Calculated properties

r²SCAN+rVV10 predicts that P-copper tungsten sulfide (at 600 K) has an a-axis lattice thermal conductivity of a single 100 nm grain of 3.5 W m⁻¹ K⁻¹, a lattice thermal conductivity κL of an individual 100 nm crystallite along the b axis of 3.5 W m⁻¹ K⁻¹ and a c-axis lattice thermal conductivity of a single 100 nm grain of 0.59 W m⁻¹ K⁻¹.
r²SCAN+U gives copper(I) chromite (CuCrO2) (#194) (at 600 K) an a-axis lattice thermal conductivity of 24 W m⁻¹ K⁻¹, a b-axis lattice thermal conductivity of 24 W m⁻¹ K⁻¹ and a κ_lat (c axis) of 34 W m⁻¹ K⁻¹.